DFT results

compound & symmetry & system & measured & functional & remark & result \\
\hline
Pt$_2$FeNi & No. 44 & - & - & EAM (force field) & doubtful: it relaxed to a cell whose proportions differ from the given one's by over 8% & frequency of the lowest Γ-point optical mode (negative values denote imaginary frequencies) 58.88 cm^-1 \\
Ga$_4$Al$_4$P$_5$As$_3$ & No. 25 & - & - & GGA-PBEsol & - & theoretical Vickers hardness (H$_v$, empirical model) 6.953 GPa; longitudinal wave velocity of the polycrystalline aggregate 6.143 km/s; polycrystalline transverse sound velocity 3.503 km/s; θ$_D$^el 418.8 K \\
KVN$_2$ & No. 227 & - & - & GGA-PBEsol & doubtful & ε$_∞$ (isotropic average) 20.81; directionally averaged long-wavelength refractive index 4.561 \\
HfS$_3$ & No. 11 & -3% strain applied along the [100] axis & - & rev-vdW-DF2 & - & harmonic mean of the directional hole effective masses 0.701 m_0; energy relative to the unstrained structure 7.509 meV atom⁻¹; uniaxial stress σ (positive in tension) -4.023 GPa \\
ZnS & Pm-3m & - & ZnS (zincblende, F-43m): band gap 3.7 eV (300 K) & mBEEF & - & calculated E$_g$ 0.0 eV \\
BaW$_7$O$_9$ & No. 123 & - & - & optB88-vdW & - & D(E) averaged from about 0.4 eV below to about 0.4 eV above E$_F$ 0.569 states/eV per atom \\
SrCaTe$_4$ & No. 125 & +0.8% strain applied along the [110] axis & - & HSE & - & a-axis lattice constant 6.970 angstrom; unit-cell parameter c 8.220 angstrom; volumetric mass density 5.307 g/cc; mean distance to the closest neighbouring atom 2.976 angstrom; minimum distance from Ca to its nearest neighbors 3.323 angstrom; maximum first-shell Ca–neighbour separation r$_{max}$ 3.334 angstrom \\
Na$_2$Nb$_2$Se$_3$Te & No. 156 & - & - & DD-r2SCANH & - & calculated E$_g$ 1.0 eV \\